First-principles data

the reaction SiCl2I* → SiClI* + Cl* on Ni/Si-terminated NiSi(010) (axes b < a < c) by r2SCAN+rVV10//rev-vdW-DF2 (remark: not checked against measurements) → ΔEr (each adsorbed species calculated separately) -0.95 eV
LiF(100), ligand transfer F* + In(CH3)3 → CH3* + InF(CH3)2, which hands CH3 to a top Li atom (originally bonded to 5 F), surface unit cell of 1.18 nm² by ωB97M-V//r2SCAN+rVV10 (remark: not checked against measurements; the ligand ends on another atom) → ΔE_rxn (separated reactants → separated products) 2.31 eV
Mo3Si(110) surface reaction MoBr3* → MoBr2* + Br* (Si-terminated slab, 17.7 at./nm² of preadsorbed Si), 1.35 nm² surface supercell by optB88-vdW//rev-vdW-DF2 (remark: this method puts whole depositions too far uphill; the surface itself rearranges; an adsorbed state may be short-lived; the search may have missed a lower arrangement of the layer) → ΔEr (each adsorbed species calculated separately) -0.18 eV
non-crystalline SnO2, reaction Sn-O + NH3 → Sn-NH2 + H-O of one molecule with one Sn-O bond, 3-bond average, typical sites by PBE0-D3(BJ) on r2SCAN+rVV10 geometries (remark: the same calculation in r2SCAN+rVV10 missed its lab check on reaction energies; a learned potential made the glass; the search is unsure in glasses with a metal; at some sites the attacked bond doesn't fully break; at some sites it includes a lasting rearrangement of the glass) → overall reaction energy from the free gas molecule and guest-free glass to the product (negative if downhill) 1.72 eV
surface decomposition of HCHO* to HCO* + H* on the Si termination of Mo5Si3(110) by r2SCAN+rVV10//rev-vdW-DF2 (remark: not checked against measurements) → ΔEr (each adsorbed species calculated separately) 0.31 eV
elementary step Ir(CH2CHCHCH2)* + * → Ir* + CH2CHCHCH2* on Ir(100) by rev-vdW-DF2 (remark: this method puts whole depositions too far uphill) → ΔEr (each adsorbed species calculated separately) -0.03 eV
α-cristobalite SiO2(101) with 4.9 single silanols per nm², reaction O-GaEt2* + OH → O-GaEt(CH2CH2)* + H2O (hydrogen abstraction by a radical; following O-H* + GaEt3 → O-GaEt2* + C2H6; the grafted Ga is bonded to one O and one OH of the surface), 1.63 nm² cell by RPBE//r2SCAN+rVV10 (remark: not checked against measurements) → ΔE_rxn (separated reactants → separated products) -1.09 eV, E(adsorbed products before desorption) − E(separated reactants) -1.40 eV, energy change on desorption of the product molecule (adsorbed → gas) 0.31 eV
reaction Ti(N(CH3)2)2Cl2* + SiCl3* → Ti(N(CH3)2)2Cl* + SiCl4* on Si/Ti-terminated C54-TiSi2(131) (axes a < b < c) by RPBE//rev-vdW-DF2 (remark: this method puts whole depositions too far uphill) → ΔEr (each adsorbed species calculated separately) 0.92 eV
reaction CH3Cl* → CH3* + Cl* on Al-terminated D023-ZrAl3(110) by rev-vdW-DF2 (remark: not checked against measurements) → ΔEr (each adsorbed species calculated separately) -2.03 eV
CH3C(C)(CH2)NH2(ads) → CH3C(CH2)NH2(ads) + C(ads) on Pt(111) by optB88-vdW//rev-vdW-DF2 (remark: not checked against measurements) → ΔEr (each adsorbed species calculated separately) -0.48 eV
amorphous CaMgSi2O6, reaction Mg-O + NH3 → Mg-NH2 + H-O of one molecule with one Mg-O bond, at one 2.19 Å bond picked as typical, with the attacked Mg bonded to 6 O, and the leaving O to 1 Si, 2 Mg and 1 Ca at angles of 93°, 113° and 138° to the bond by rev-vdW-DF2 on r2SCAN+rVV10 geometries (remark: the same calculation in r2SCAN+rVV10 missed its lab check on reaction energies; a learned potential made the glass; other bonds change too; the search is unsure in glasses with a metal) → overall reaction energy from the free gas molecule and guest-free glass to the product (negative if downhill) 1.70 eV
SiH3Cl* → SiH2Cl* + H* on Co/Si-terminated CoSi(100) with 0.6 iPr-dad per nm², 1.56 nm² cell, iPr-dad: 1,4-diisopropyl-1,4-diazabutadiene by rev-vdW-DF2 (remark: not checked against measurements; it may split as it lands) → ΔEr (each adsorbed species calculated separately) -0.30 eV
the reaction MoCl4* + SiH3* → MoCl3* + SiH3Cl* on Mo/Si-terminated tetragonal MoSi2(110) by r2SCAN+rVV10//rev-vdW-DF2 (remark: this method puts whole depositions too far uphill) → ΔEr (each adsorbed species calculated separately) 0.42 eV
the reaction Hf(N(CH3)2)3(Cp)* → Hf(cyclo[CCHCHCHCH])(N(CH3)2)3* + H* on Si-terminated HfSi(210) (axes b < c < a) by RPBE//rev-vdW-DF2 (remark: this method puts whole depositions too far uphill; an adsorbate's ring lies on the surface, and has nearly left its metal) → ΔEr (each adsorbed species calculated separately) -0.39 eV
non-crystalline In2O3, reaction In-O + CH3OH → In-OCH3 + H-O of one molecule with one In-O bond, one typical reaction site, bond length 2.16 Å, first shell of the attacked In: 6 O, of the leaving O: 4 In at 100°, 110° and 127° to the bond by r2SCAN on r2SCAN+rVV10 geometries (remark: the same calculation in r2SCAN+rVV10 missed its lab check on reaction energies; a learned potential made the glass; other bonds change too; the search is unsure in glasses with a metal; the molecule falls apart with no barrier; includes a lasting rearrangement of the glass) → overall reaction energy from the free gas molecule and guest-free glass to the product (negative if downhill) 3.57 eV
reaction Al(iPr-amd)I2* → Al(iPr-amd)I* + I* on Al/Cu-terminated η2-CuAl(001) (axes b < c < a), iPr-amd: N,N'-diisopropylacetamidinate by r2SCAN+rVV10//rev-vdW-DF2 (remark: this method puts whole depositions too far uphill) → ΔEr (each adsorbed species calculated separately) -0.44 eV
cyclo[C(O)CCHCHCHCCHCH]* → CHCHCCHCHCHCCO* on Rh(100) by optB88-vdW//rev-vdW-DF2 (remark: not checked against measurements) → ΔEr (each adsorbed species calculated separately) -1.12 eV
the reaction Ta(CH3O)2(NH2)* → Ta(CH3OH)(CH3O)(NH)* on N-terminated ε-TaN(10-11) by rev-vdW-DF2 (remark: this method puts whole depositions too far uphill) → ΔEr (each adsorbed species calculated separately) 0.81 eV
decomposition of surface-bound MoO2I2 to surface-bound MoO2I and iodine adatom on Mo(111) by r2SCAN+rVV10//rev-vdW-DF2 (remark: this method puts whole depositions too far uphill; a bond is so stretched that an adsorbate may be little more than its pieces; a pose with a barely broken bond is lower) → ΔEr (each adsorbed species calculated separately) -0.19 eV
WO2(C2H5)Cl* + H* -> WO2Cl* + C2H6* on W (110) by rev-vdW-DF2 (remark: this method puts whole depositions too far uphill) → ΔEr (each adsorbed species calculated separately) 0.29 eV
reaction HfHCpN* → HfHN* + (Cp)* on Hf/N-terminated HfN(100) by optB88-vdW//rev-vdW-DF2 (remark: this method puts whole depositions too far uphill) → ΔEr (each adsorbed species calculated separately) 0.83 eV
reaction AlH(N(CH3)2)2* → Al(N(CH3)2)2* + H* on Al/Ru-terminated RuAl(110) by RPBE//rev-vdW-DF2 (remark: this method puts whole depositions too far uphill) → ΔEr (each adsorbed species calculated separately) 0.24 eV
ScF3(100) at its fivefold site, ligand transfer F* + Sn(acac)2 → acac* + SnF(acac), which hands acac to a top Sc atom (originally bonded to 5 F), surface unit cell of 1.62 nm² by r2SCAN+rVV10 (remark: not checked against measurements; the product has a lower form) → ΔE_rxn (separated reactants → separated products) 0.18 eV, energy of the desorbed gaseous product relative to its adsorbed state 2.07 eV
AlH(CH3)2* → AlH(CH3)* + CH3* on PF3-precovered (3.2 nm⁻²) Al/Ni-terminated NiAl(110), 0.94 nm² surface supercell by RPBE//rev-vdW-DF2 (remark: this method puts whole depositions too far uphill) → ΔEr (each adsorbed species calculated separately) -0.17 eV
the reaction SiHCl3* → SiHCl2* + Cl* on Si-terminated PtSi(011) (axes b < a < c) precovered with 3.8 CH3 per nm², 1.58 nm² cell by r2SCAN+rVV10//rev-vdW-DF2 (remark: not checked against measurements) → ΔEr (each adsorbed species calculated separately) -1.64 eV
(0001)-oriented beta-Si3N4 with surface concentrations of 6.0 NH2/nm2 and 6.0 NH/nm2, reaction N-H* + Mg(EtCp)2 → N-Mg(EtCp)* + EtCpH (first ligand exchange), 1.50 nm² surface cell by RPBE//r2SCAN+rVV10 (remark: not checked against measurements) → ΔE_rxn (separated reactants → separated products) 0.42 eV, energy of reaction ΔEr at the most favourable site studied (reactants and products both separated) 0.30 eV, E(adsorbed products before desorption) − E(separated reactants) 1.42 eV
AlN(10-10) with all top-layer Al and N atoms singly terminated by OH and H, respectively, etch step *Al + *NH + HCl(g) + H2O(g) → *Al-Cl + *NH-H + H2O(g) (HCl splitting its H-Cl bond over Al and NH, with H2O as the proton's relay), 0.93 nm² supercell by RPBE//r2SCAN+rVV10 (remark: not checked against measurements; other bonds change too; the surface is metastable, as it has a lower form) → energy of reaction for the most favourable site examined, with reactants and products at infinite separation 1.88 eV
the reaction CHOH* → CH* + OH* on Al/Cu-terminated θ-CuAl2(101) by r2SCAN+rVV10//rev-vdW-DF2 (remark: not checked against measurements) → ΔEr (each adsorbed species calculated separately) -1.53 eV
Cl elimination from adsorbed SiClF to adsorbed SiF on Si-terminated ZrSi2(021) (lattice axes c < a < b) by optB88-vdW//rev-vdW-DF2 (remark: not checked against measurements) → ΔEr (each adsorbed species calculated separately) -0.66 eV
elementary step SiH3CH3* ⟶ CH3* + SiH3* on NbSi2(10-12) (Si termination) precovered with 3.9 N(CH3)2/nm², 1.53 nm² surface supercell by r2SCAN+rVV10//rev-vdW-DF2 (remark: not checked against measurements; an adsorbed state may be short-lived) → ΔEr (each adsorbed species calculated separately) -0.25 eV
the reaction CH2CHCH2O* → CH2CHCH2* + O* on Ni(111) by r2SCAN+rVV10//rev-vdW-DF2 (remark: not checked against measurements) → ΔEr (each adsorbed species calculated separately) -0.59 eV
SiH2I2* → SiH2I* + I* step on Si-terminated CoSi2(111) at a CO precoverage of 3.6 nm⁻², 1.12 nm² surface supercell by rev-vdW-DF2 (remark: not checked against measurements) → ΔEr (each adsorbed species calculated separately) -0.71 eV